With Boltzmann equation in r2SCAN, we obtain for Ba8In8O19 (space group Cm) a share of the lattice thermal conductivity that is tunnelling between modes at 300 K by the Boltzmann equation in r2SCAN of 25.76 %, a ratio of the best direction's lattice thermal conductivity to the worst's at 300 K by the Boltzmann equation in r2SCAN of 1.28, a lattice thermal conductivity in r2SCAN at 300 K in the worst direction of 1.70 W/(m K), a mean width of the phonons, as a share of their frequency, at 300 K by the Boltzmann equation in r2SCAN of 4.06 % and a mean lattice thermal conductivity at 300 K by the Boltzmann equation in r2SCAN of 1.90 W/(m K).
Calculations on silicon carbide (space group Pbca) with DFT-r2SCAN yield a bulk modulus of 212 GPa. When SiC (phase not stated) is measured, the bulk modulus is 221 GPa.
Calculations on SrNd2B15H2 (space group I4/mmm) with DFT-r2SCAN yield a volume of 10.3 Å³/atom.
Calculations on VMnRuOs (space group F-43m) with DFT-r2SCAN yield a net moment of 1.00 μB/atom.
With r2SCAN+rVV10, we obtain for the (114) surface of NaPbAt3 (space group Imm2) a surface energy of 0.23 J/m2.
With DFT-r2SCAN, we obtain for Na2AgPS4 (space group I-42m) an energy of formation of -0.76 eV/atom.
Calculations on Ag3Sn (space group Pm-3m) with r2SCAN+rVV10 yield a spin polarisation of the current, negative for the minority spin of 0.00 %, a root-mean-square Fermi velocity of 12.76 10⁵ m/s, a lowest plasma frequency of any direction of 8.22 eV, a resistivity times mean free path of 9.4 10⁻¹⁶ Ω m², a resistivity times mean free path, along the best axis of 9.4 10⁻¹⁶ Ω m² and a resistivity times mean free path, along the worst axis of 9.4 10⁻¹⁶ Ω m².
With DFT-r2SCAN, we obtain for La9BiP6S2 (space group P2/m) a net moment of 0.00 μB/atom.
Calculations on HgCd2Te3 (space group Cmc2_1) with r2SCAN+rVV10 yield a bulk modulus of 43 GPa.
Calculations on CuAgAsP3 (space group P2_1) with r2SCAN+rVV10 yield a bulk modulus of 79 GPa.
Calculations on TiCuAl2 (space group P4/mmm) with DFT-r2SCAN yield a bulk modulus of 127 GPa.
With r2SCAN, with independent particles, we obtain for DyTa4Hg5 (space group Cmmm) a film's extinction coefficient k at 193 nm of 2.19, a film's refractive index n at 193 nm of 1.19 and a thickness for an optical density of 3 at 193 nm of 51 nm.